Crystal  Space group  Case  Functional  Result
Al2 As2 Ga1 P1  I-4m2  -  DFT (PBE)  static dielectric constant 12.4
H2 K1 N1  P21/m  neutral hydrogen monovacancy (V_H), vs. pure elements, 32 atoms/cell  PET-OMat-S (machine-learned potential)  E_form 2.49 eV
Si3N4  -  (0001) film, about 7 Å thick, with Sb for the outermost N  DFT (PBEsol)  ionization energy 5.24 eV
Hf2 O8 Ti1 Zr1  P-1  -  optB88-vdW  energy relative to the composition-weighted average of ZrTi3O8 and ZrHf3O8 in their C2/m forms 12.36 meV atom⁻¹